Computed values

According to r²SCAN shifted to the HSE06 gap, Ta2BaNa2O7 [I4/mmm, #139] has a refractive index at 589 nm (across c) of 1.99 and a refractive index at 589 nm (along c) of 2.04.

According to r²SCAN shifted to the HSE06 gap, AlYO2S [P4mm, #99] has a refractive index at 589 nm (across c) of 2.09 and a refractive index at 589 nm (along c) of 2.12.

According to r²SCAN+rVV10 shifted to the HSE06 gap, PmK3Sb2Te6 [C2/m, #12] has a refractive index at 589 nm (perpendicular to the ab plane) of 3.42, a refractive index at 589 nm (along b) of 5.40 and a refractive index at 589 nm (along a) of 5.55.

According to r²SCAN shifted to the HSE06 gap, ThHgNa2S4 [P2/m, #10] has a refractive index at 589 nm (along c) of 2.41, a refractive index at 589 nm (perpendicular to the bc plane) of 2.63 and a refractive index at 589 nm (along b) of 2.71.

At the r²SCAN shifted to the HSE06 gap with spin–orbit coupling level, BiPbO2At [I4mm, #107] shows a refractive index at 589 nm (across c) of 3.10 and a refractive index at 589 nm (along c) of 3.11.

According to r²SCAN+U+rVV10 shifted to the HSE06 gap, Tl3MnCl5 [I4/mcm] has a refractive index at 589 nm (across c) of 2.14 and a refractive index at 589 nm (along c) of 2.08.

According to r²SCAN shifted to the HSE06 gap, Sn3CdCu2S8 [R-3m, #166] has a refractive index at 589 nm (across c) of 3.42 and a refractive index at 589 nm (along c) of 2.80.

At the r²SCAN shifted to the HSE06 gap level, Mg2SiO4 [P-3m1, #164] shows a refractive index at 589 nm (across c) of 1.63 and a refractive index at 589 nm (along c) of 1.65. When Mg2SiO4 (olivine) is measured, the refractive index is 1.651 (at 589 nm, mean index).

According to r²SCAN shifted to the HSE06 gap, Cm(OH)2Cl [P2_1/m, #11] has a refractive index at 589 nm (nearly perpendicular to the bc plane) of 1.83, a refractive index at 589 nm (at 3° from b) of 1.85 and a refractive index at 589 nm (at 4° from c) of 1.86.

At the r²SCAN+U shifted to the HSE06 gap level, NiSe3O9 [Cc, #9] shows a refractive index at 589 nm (nearly perpendicular to the ab plane) of 1.90, a refractive index at 589 nm (along b) of 1.91 and a refractive index at 589 nm (at 5° from a) of 1.93.

At the r²SCAN shifted to the HSE06 gap with spin–orbit coupling level, Tl2ThU3O12 [R-3m] shows a refractive index at 589 nm (across c) of 2.04 and a refractive index at 589 nm (along c) of 2.03.

According to r²SCAN shifted to the HSE06 gap, AgZnSe2O8 [C2/m, #12] has a refractive index at 589 nm (at 19° from c) of 2.22, a refractive index at 589 nm (at 14° from b) of 2.43 and a refractive index at 589 nm (at 24° from a) of 2.69.

At the r²SCAN shifted to the HSE06 gap level, Li2O2 [P-6m2, #187] shows a refractive index at 589 nm (across c) of 1.52 and a refractive index at 589 nm (along c) of 1.90.

At the r²SCAN+rVV10 shifted to the HSE06 gap level, CuK2As [Cmcm, #63] shows a refractive index at 589 nm (along a) of 2.52, a refractive index at 589 nm (along b) of 2.96 and a refractive index at 589 nm (along c) of 3.24.

According to r²SCAN shifted to the HSE06 gap, IrZnCaO5 [C2/c, #15] has a refractive index at 589 nm (along b) of 3.35, a refractive index at 589 nm (nearly perpendicular to the ab plane) of 3.95 and a refractive index at 589 nm (at 3° from a) of 4.04.

At the r²SCAN shifted to the HSE06 gap level, AlPb4Sb3O13 [R3m, #160] shows a refractive index at 589 nm (across c) of 2.28 and a refractive index at 589 nm (along c) of 2.30.

According to r²SCAN+U shifted to the HSE06 gap, CsNiGaF6 [Imma] has a refractive index at 589 nm (along a) of 1.51, a refractive index at 589 nm (along b) of 1.50 and a refractive index at 589 nm (along c) of 1.51.

According to r²SCAN+rVV10 shifted to the HSE06 gap, PaSc2Na2Se6 [C2/m, #12] has a refractive index at 589 nm (perpendicular to the ab plane) of 2.28, a refractive index at 589 nm (along b) of 2.49 and a refractive index at 589 nm (along a) of 2.54.

According to r²SCAN shifted to the HSE06 gap, TaNb3S6 [P6322] has a refractive index at 589 nm (across c) of 4.79 and a refractive index at 589 nm (along c) of 4.29.

According to r²SCAN+rVV10 shifted to the HSE06 gap, Cs3Tm3PaS8 [R-3m] has a refractive index at 589 nm (across c) of 2.27 and a refractive index at 589 nm (along c) of 2.08.

At the r²SCAN+U shifted to the HSE06 gap level, CoNiGeO4 [Imma, #74] shows a refractive index at 589 nm (along a) of 2.05, a refractive index at 589 nm (along b) of 2.04 and a refractive index at 589 nm (along c) of 2.05.

At the r²SCAN shifted to the HSE06 gap level, ZrHgTeO6 [P-31c, #163] shows a refractive index at 589 nm (across c) of 2.15 and a refractive index at 589 nm (along c) of 2.06.

At the r²SCAN shifted to the HSE06 gap with spin–orbit coupling level, BiInIr2Nb2 [I-42d, #122] shows a refractive index at 589 nm (across c) of 6.23 and a refractive index at 589 nm (along c) of 6.32.

At the r²SCAN+rVV10 shifted to the HSE06 gap level, IrCuRbCl6 [C2, #5] shows a refractive index at 589 nm (along c) of 1.84, a refractive index at 589 nm (along b) of 2.73 and a refractive index at 589 nm (along a) of 3.34.